At the vdW-DF3-opt1 level, a Se atom occupying a Te lattice site (5-fold site) in TaCoTe2 (space group No. 14) (substitution level 1/16) shows a density of states within about 0.4 eV of the Fermi energy of 0.705 states/eV per atom.
At the HSE12s level, a (001)-cut slab of La3Ag2Al4 (roughly 8 angstroms thick, using the ordered phase's crystallographic axes, outermost aluminum atoms replaced by zinc) shows a calculated bandgap energy of 0.00 eV.
At the r2SCAN meta-GGA level, MgCd2ZnO4 (space group No. 8) shows a calculated max. energy gap near EF of 0.951 eV and a calculated gap between the highest occupied and lowest unoccupied levels of 0.951 eV.
At the PET-MAD-S 1.6 (machine-learned potential) level, a Sn atom occupying an Al lattice site in CuGa4Al (space group No. 140) (substitution level 1/4) shows a substitution energy of 0.82 eV.
According to DFT (PBEsol), a (11-20) slab of Co2AgCu (space group No. 166) (3.9 Å thick layer) has a work function of 4.49 eV.
According to r2SCAN meta-GGA, Hf10Ga6N (space group P-31m) has a calculated bandgap energy of 0.00 eV.
At the r2SCAN meta-GGA level, MgWRh6 (space group No. 123) shows a unit-cell parameter a of 5.438 Å and a cell length c of 3.817 Å.
According to DFT (PBEsol), a (110) slab of NiAu4 (space group No. 87) (8.9 Å thick layer) has a density of states within about 0.2 eV of the Fermi energy of 0.554 states/eV per atom.
According to PET-MAD-S 1.6 (machine-learned potential), Ta5Rh (space group Cmmm) has a cell volume per atom of 17.1 Å^3/atom.
At the DFT (PBEsol) level, the (010) surface of HPbOI (space group Pnma) (8.3 Å film) shows a VBM depth below vacuum of 5.34 eV.
According to HSE06 hybrid DFT, the (001) surface of ZrPdIn2 (space group Cmcm) (10.4 Å film) has a work function of 4.10 eV.
At the r²SCAN+D3(BJ) level, a (100) slab of Rh5Ge2Si (space group No. 55) (8.1 Å thick layer) shows a work function of 4.49 eV.
According to DFT (PBEsol), a Ti atom occupying an Al lattice site in silver aluminum telluride (space group No. 122) (x_Ti = 25%) has a total spin moment ms of the cell of 1 μ_B and a largest single-site spin moment (m_max) of 0.855 μ_B.
According to HSE06 hybrid DFT, Y5Ru4Ni (space group No. 123) (remark: doubtful: it includes the strain energy of another functional's geometry) has an E_form of -0.45 eV per atom.
According to MS-PBEl, a Zn atom occupying an Al lattice site (12-fold site) in ZrRhAl5 (space group No. 123) (x_Zn = 2.5%) has a density of states within about 0.4 eV of the Fermi energy of 0.303 states/eV per atom.
At the r2SCAN meta-GGA level, Al5GaP4As2 (space group No. 8) shows an orientationally averaged effective hole mass (harmonic average) of 0.305 mₑ.
At the r2SCAN meta-GGA level, TiIrGe (space group No. 187) shows a unit-cell parameter a of 4.256 Å and a cell length c of 2.863 Å.
According to DFT (PBEsol), a Zr atom occupying a Hf lattice site in MgHfPd2 (space group No. 225) (substitution level 1/8) has a density of states within about 0.4 eV of the Fermi energy of 0.604 states/eV per atom.
At the HSE06@PBE level, a (010) slab of InGa3P2As2 (space group No. 8) (4.0 Å thick layer) shows a calculated Eg^dir of 2.630 eV.
At the r²SCAN+D3(BJ)-ATM level, the neutral N vacancy (next to 2 Hf and 4 Sc) in MgSc6HfN8 (space group No. 12) (48 atoms per supercell) shows a calculated max. energy gap near EF of 0.361 eV and a calculated gap between the highest occupied and lowest unoccupied levels of 0.000 eV.
As measured, HfO2 (phase not stated) has a band gap of 5.8 eV (approximate). According to PBEsol+SOC, orthorhombic-II hafnium oxide has a calculated max. energy gap near EF of 3.166 eV and a calculated gap between the highest occupied and lowest unoccupied levels of 3.166 eV.
At the WC level, a (100) slab of In2GaAlTe4 (space group No. 5) (7.0 Å thick layer) (remark: doubtful: it includes the strain energy of another functional's geometry) shows a surface energy σ of 0.38 J/m^2.
According to r2SCAN meta-GGA, the neutral S vacancy (6-fold site) in Cs2BaSn2S4 (space group No. 12) (27 atoms per supercell) has a largest displacement of a host atom of 0.739 Å.
At the r2SCAN meta-GGA level, a Mn atom occupying a Ni lattice site (site 1 of 5) in NbCrNi14 (space group No. 123) (substitution level 1/28) shows a density of states within about 0.4 eV of the Fermi energy of 0.995 states/eV per atom, a spin polarisation near the Fermi level of -34.78 %, a total spin moment ms of the cell of 18.7 μ_B and a largest single-site spin moment (m_max) of 3.694 μ_B.